Calculated properties

cubic diamond (C), point defect Ge_C, uncharged defects, concentration 1×10^20 cm^-3 by HSE06 (partly with r2SCAN force constants) + T-matrix and Boltzmann transport (remark: the same calculation in r2SCAN missed its lab check) → mean phonon-defect scattering rate from the mass change alone (4 THz) 1.4 ns⁻¹, mean phonon-defect scattering rate from the mass change alone (6 THz) 12 ns⁻¹, mean phonon-defect scattering rate from the mass change alone (8 THz) 110 ns⁻¹, mean phonon-defect scattering rate from the mass change alone (12 THz) 260 ns⁻¹, mean phonon-defect scattering rate from the mass change alone (16 THz) 78 ns⁻¹, mean phonon-defect scattering rate from the mass change alone (24 THz) 74 ns⁻¹